Simulation summary

r²SCAN predicts that the (103) surface of LaMnRhSi2 (I-4m2) has a specific surface energy of 1.41 J m⁻².